Computed values

Fr₂MoF₅ (P4/mmm) by r2SCAN+U -> closest Mo–F contact distance 2.05 Å, closest Fr–F contact distance 3.22 Å
ordered FeSe₀.₅S₀.₅ (P4mm) by r2SCAN+rVV10 -> closest Fe–S contact distance 2.29 Å, closest Fe–Se contact distance 2.42 Å
Mn₂FeV₃(PO₄)₆ (P1) by r2SCAN+U -> closest P–O contact distance 1.50 Å, closest V–O contact distance 1.86 Å, closest Fe–O contact distance 1.92 Å, closest Mn–O contact distance 2.19 Å
Er₁₀Mn₁₃C₁₈ (I-43m) by r²SCAN -> shortest C–C distance 1.39 Å, closest Mn–C contact distance 1.86 Å, shortest Mn–Mn distance 2.24 Å, closest Er–C contact distance 2.46 Å
Sc₃Pd₂Ga₇ (Cmmm) by r²SCAN -> shortest Ga–Ga distance 2.41 Å, closest Pd–Ga contact distance 2.41 Å, closest Sc–Ga contact distance 2.84 Å
Cu5Sn (C2) by r²SCAN -> shortest Cu–Cu distance 2.56 Å, closest Cu–Sn contact distance 2.65 Å
Sc₂BiSe (R3m) by r²SCAN -> closest Sc–Se contact distance 2.73 Å, closest Sc–Bi contact distance 2.98 Å
SnTaV₃O₁₂ (R3c) by r²SCAN -> closest V–O contact distance 1.68 Å, closest Ta–O contact distance 1.93 Å, closest Sn–O contact distance 2.02 Å
LiHfF₅ (C2/c) by r²SCAN -> closest Li–F contact distance 1.84 Å, closest Hf–F contact distance 1.98 Å
Na₂LiNpCl₈ (P2/m) by r2SCAN+rVV10 -> closest Li–Cl contact distance 2.29 Å, closest Np–Cl contact distance 2.51 Å, closest Na–Cl contact distance 2.63 Å
Na3Ca3AlAs4 (P63mc) by r2SCAN+rVV10 -> closest Al–As contact distance 2.45 Å, closest Na–As contact distance 2.84 Å, closest Ca–As contact distance 3.02 Å
Sr₃CaNi₂W₂O₁₂ (P1) by r2SCAN+U -> closest W–O contact distance 1.91 Å, closest Ni–O contact distance 2.04 Å, closest Ca–O contact distance 2.40 Å, closest Sr–O contact distance 2.50 Å
KAlS2 (C2/c) by r2SCAN+rVV10 -> closest Al–S contact distance 2.25 Å, closest K–S contact distance 3.22 Å
Li₃U₂PuS₆ (C2/m) by r²SCAN -> closest Li–S contact distance 2.73 Å, closest U–S contact distance 2.78 Å, closest Pu–S contact distance 2.81 Å
Bi(BF4)3 (P63/m) by r²SCAN -> closest B–F contact distance 1.33 Å, closest Bi–F contact distance 2.39 Å
Sc2In3Al (Cmmm) by r²SCAN -> closest Sc–Al contact distance 2.99 Å, shortest In–In distance 3.01 Å, closest Sc–In contact distance 3.01 Å
Ba7Fe7F34 (C2/m) by r2SCAN+U -> closest Fe–F contact distance 1.91 Å, closest Ba–F contact distance 2.60 Å
AgHgSF (Pmma) by r²SCAN -> closest Hg–S contact distance 2.35 Å, closest Ag–F contact distance 2.40 Å
Ba2InZrSe5 (Cmc21) by r2SCAN+rVV10 -> closest In–Se contact distance 2.52 Å, closest Zr–Se contact distance 2.60 Å, closest Ba–Se contact distance 3.23 Å
Y₄GaTe₂Se (P2/m) by r2SCAN+rVV10 -> closest Y–Ga contact distance 2.83 Å, closest Y–Se contact distance 2.92 Å, closest Y–Te contact distance 3.07 Å
VIr₂Pd (Ama2) by r²SCAN -> closest V–Ir contact distance 2.64 Å, shortest Ir–Ir distance 2.67 Å, shortest Pd–Pd distance 2.68 Å
Ag2In2SnS6 (C2/m) by r²SCAN -> closest Ag–S contact distance 2.54 Å, closest Sn–S contact distance 2.57 Å, closest In–S contact distance 2.60 Å
Ca₃Zn₄Si₄ (Immm) by r²SCAN -> shortest Si–Si distance 2.35 Å, closest Zn–Si contact distance 2.37 Å, closest Ca–Zn contact distance 3.13 Å, closest Ca–Si contact distance 3.15 Å
V₄Al₅ (I4/mmm) by r²SCAN -> shortest Al–Al distance 2.67 Å, closest V–Al contact distance 2.67 Å